Computed values

Compound, Space group, Case, Theory, Remark, Result, experiment
TaHfMoRh, P4mm, -, HSE06 hybrid DFT, -, enthalpy of formation -0.55 eV/atom, -
MgYAu2Cd2 intermetallic, P-3m1, -, r2SCAN meta-GGA, -, lattice parameter along the a axis 4.726 angstrom; cell parameter along the c axis 6.564 angstrom; density 9.575 g/cm^3; average nearest-neighbor distance ⟨dNN⟩ 2.867 angstrom; distance from cadmium to the closest atom in its first coordination shell 2.740 angstrom; maximum distance from Cd to its first-shell neighbors 3.524 angstrom, -
Ca2LaO2 (calcium lanthanum oxide), R-3m, -, r2SCAN+D3(BJ), -, softest optical mode frequency at q = 0 (negative if unstable) 106.5 cm⁻¹, -
BeZnCd2S2Se2, Pm, -, AM05+U, -, average high-frequency dielectric constant 6.303; directionally averaged long-wavelength refractive index 2.511, -
NaTl3Br4 (sodium thallium bromide), Cmmm, +2% uniaxial strain along [010], r2SCAN0+SOC, -, calculated energy band gap 3.31 eV, -
Rh2AgIn3 intermetallic, P4/mmm, -, r2SCAN meta-GGA, -, enthalpy of formation -0.32 eV/atom, -
K2VI3F, Immm, -, AM05, -, magnetic moment per atom 0.43 μB/atom, -
GaB2As3, P3m1, on the lattice of GaB2P3, MACE-MPA-0 (machine-learned potential), without LO-TO splitting, highest phonon wavenumber at q = 0 (without LO–TO splitting) 642 cm⁻¹, -
Ti4RuAg, P4/mmm, -, HSE06 hybrid DFT, -, volume per atom 16.2 A^3/atom, -
SbN2F5, Immm, -, HSE06+D3(BJ), doubtful, hole effective mass (harmonic mean over directions) 5.835 m0, -
HfTi5C6 (hafnium titanium carbide), P-3m1, -, HSEsol, -, DOS within ~0.4 eV of EF 0.105 states/eV per atom, -
TaIr2Cu, I4/mmm, -1.6% biaxial strain in the (001) plane, BLYP, -, calculated energy band gap 0.00 eV, -
CaYIrRh3, R3m, +3.6% shear strain between [0001] and [1-100], DFT-LDA, -, DOS within ~0.2 eV of EF 0.851 states/eV per atom, -
LiTaOsSn intermetallic, F-43m, -, PET-OMat-S (machine-learned potential), -, volume per atom 16.1 A^3/atom, -
SrY2O4 (strontium yttrium oxide), Fd-3m, -, DFT-LDA, -, hole effective mass (harmonic mean over directions) 1.496 m0, -
Mn2As (manganese arsenide), P4/nmm, -, AM05, -, enthalpy of formation -0.17 eV/atom, -
ScInPbI6 (scandium indium lead iodide), P312, -, r2SCAN meta-GGA, -, hole effective mass (harmonic mean over directions) 1.352 m0, -
ZnHg3S4 (zinc mercury sulfide), P-43m, -, DFT (PBEsol), -, highest Γ-point phonon frequency of the simulation cell 291.1 cm⁻¹; mixing energy relative to ZnS and HgS in the F-43m structure 12.36 meV per atom, -
Y2In3Al3 intermetallic, Pmmm, -, MACE-MPA-0 (machine-learned potential), -, Voigt–Reuss–Hill shear modulus 38.05 GPa; Young's modulus (Voigt–Reuss–Hill average) 94.06 GPa; Voigt-Reuss-Hill Poisson ratio ν_VRH 0.236; longitudinal wave speed cL in a polycrystal 4.426 km/s; transverse elastic wave velocity in the polycrystal 2.602 km/s; Debye temperature from elastic constants 305.2 K, -
MgHgZn3Te5 (magnesium mercury zinc telluride), R3m, -, HSEsol, -, calculated energy band gap 1.21 eV, -
Ti5Al intermetallic, Cmmm, -, TM, -, volume per atom 16.7 A^3/atom, -
NaLiZrSe3, C2/m, +1.6% biaxial strain in the (001) plane, HSE06 hybrid DFT, -, calculated energy band gap 2.01 eV, -
V2PdCu intermetallic, P4/mmm, on the lattice of V2NiCu, SG4, -, calculated energy band gap 0.00 eV, -
ZrCl4 (zirconium chloride), I-42m, -, PET-OMAD-S+D3(BJ) (machine-learned potential), -, softest optical mode frequency at q = 0 (negative if unstable) 71.54 cm⁻¹, -
GdIr2Ga2, I4/mmm, -, DFT (PBEsol), -, enthalpy of formation -0.69 eV/atom, -
GaB4As2P2Sb, P1, -, r2SCAN+rVV10+SOC, -, enthalpy of formation -0.13 eV/atom, -
Na2YAuI5Br, P1, -, HSE06 hybrid DFT, -, softest optical mode frequency at q = 0 (negative if unstable) 25.72 cm⁻¹, -
NaCaTeI, R3m, -, r2SCAN meta-GGA, -, hole effective mass (harmonic mean over directions) 0.787 m0, -
MgZnSe2, P-4m2, 4 + 4 superlattice, r2SCAN meta-GGA, -, volume per atom 24.4 A^3/atom, -
MgAl2O4 spinel, Fd-3m, -2.4% biaxial strain in the (111) plane, DFT (PBEsol), -, "softest optical mode frequency at q = 0 (negative if unstable) 242.6 cm⁻¹; κl,avg (300 K) 40.60 W/m-K; lattice thermal conductivity perpendicular to the c axis at 300 K 40.12 W/m-K; lattice thermal conductivity κL along c at 300 K 41.56 W/m-K; isotropic average of the lattice thermal conductivity tensor at 300 K in the absence of isotopic disorder 41.12 W/m-K", "unstrained MgAl2O4 (spinel, Fd-3m): thermal conductivity 14.6 W/(m K) (300 K), thermal conductivity 14.6 W/(m K) (298 K)"
Li2Cu2TiS4, I-42m, -, GW (G0W0 from r2SCAN), -, calculated smallest valence-to-conduction band gap at the same k-point 2.981 eV, -
CsK2OCl, P4/mbm, -, r2SCAN meta-GGA, doubtful, average high-frequency dielectric constant 2.726; directionally averaged long-wavelength refractive index 1.651, -